DFT results

GaAlAs2 (P3m1), +3.6% biaxial strain in the (0001) plane; PBE; volume per atom: 25 Å³/atom